| compound | space group | case | theory | work function Φ [eV] |
|---|---|---|---|---|
| orthorhombic Ag2CuSn | Pmn2_1 | (100) face, film thickness 6.9 Å | DFT (PBEsol) | 4.55 |
| NiAs-type CrSb | P6_3/mmc | (10-10) face, film thickness 13.9 Å | DFT (PBE) | 4.79 |